{"formula": "As3 Ga4 In1 P2", "sg": "R3m", "case": "Ge(In), 1/4 substitution", "xc": "PET-OMat-S+D3(BJ) (machine-learned potential)", "substitution energy [eV]": 0.3}
{"formula": "MgY2C2", "sg": "P-6m2", "case": "In substituting for Mg, 1 in 7", "xc": "r²SCAN", "remark": "doubtful: it includes the strain energy of another functional's geometry", "substitution energy [eV]": -0.1}
{"formula": "Ag3 As1 S4", "sg": "P-43m", "case": "Bi(As), 1/4 substitution", "xc": "LDA", "remark": "doubtful: it includes the strain energy of another functional's geometry", "substitution energy [eV]": 0.2}
{"formula": "H4NF", "sg": "P63mc", "case": "Si substituting for N, 1 in 6", "xc": "PET-OMat-S (machine-learned potential)", "substitution energy [eV]": 4.8}
{"formula": "Mo2 S1 Se1 Te2", "sg": "P3m1", "case": "Bi(Mo) (next to 6 Te), 1/8 substitution", "xc": "rev-vdW-DF2", "substitution energy [eV]": 3.6}
{"formula": "Cu2AlGaSe4", "sg": "I-4", "case": "Sb substituting for Se, 1 in 16", "xc": "r²SCAN", "remark": "doubtful: it includes the strain energy of another functional's geometry", "substitution energy [eV]": 2.0}
{"formula": "Al1 As2 Ga4 In1 P4", "sg": "Cm", "case": "Se(P) (next to 1 Al and 3 Ga), 1/12 substitution", "xc": "PBE", "remark": "doubtful: it includes the strain energy of another functional's geometry", "substitution energy [eV]": 0.6}
{"formula": "Al1 Ga1 In2 O6", "sg": "R3", "case": "Pb(Al), 1/4 substitution", "xc": "PBE+D3(BJ)", "remark": "doubtful: it includes the strain energy of another functional's geometry", "substitution energy [eV]": 6.7}